monoclinic Y$_4$AsP$_2$ in P2$_1$/m, point defect P$_{\mathrm{As}}^{0}$, 28-atom cell by DFT (r2SCAN) -> density of states within about 0.4 eV of the Fermi energy 0.545 states/eV per atom
In2Cu2Hf2Se5S in Pm by hybrid DFT (HSE06) (remark: doubtful: it includes the strain energy of another functional's geometry) -> mixing energy relative to InCuHfSe$_3$ and InCuHfS$_3$ in the P21/m structure 2.883 meV atom⁻¹
rhombohedral Cd$_2$HfSnO$_6$ (cadmium hafnium tin oxide) in R3, point defect Bi$_{\mathrm{Sn}}$, 1 in 4 by optPBE-vdW (remark: doubtful) -> total spin magnetic moment of the cell 0.408 μB, max. atomic spin moment m$_s$ 0.078 μB
monoclinic Al$_3$B$_2$As$_5$ in Cm, point defect Ge$_{\mathrm{As}}$ (next to 2 Al and 2 B), 1 in 25 by DFT (PBEsol) (remark: doubtful) -> substitution energy E$_{sub}$ 1.05 eV
cubic intermetallic RuCuAl$_2$ in Fm$\bar{3}$m, point defect Ge$_{\mathrm{Al}}$, 1 in 16 by DFT (LDA) -> substitution energy E$_{sub}$ 1.19 eV
Zn5SSe3Te in Cm, neutral Te-on-Se antisite (site 2 of 3), 30-atom cell, from the pure elements by PET-MAD-S 1.6+D3(BJ) (machine-learned potential) -> defect formation energy 0.75 eV
SnSi5Ge6 in P2, Sb substituting for Ge (next to 3 Si and 1 Sn), 1 in 12 by PET-OMat-S (machine-learned potential) -> substitution energy E$_{sub}$ 0.67 eV
tetragonal KLiZnTe$_2$ (potassium lithium zinc telluride) in I$\bar{4}$m2, (100) slab, 13.0 Å film by DFT (r2SCAN) -> mean NN distance 2.816 Å, slab thickness between the outermost nuclei 12.12 Å, shortest nearest-neighbor distance 2.566 Å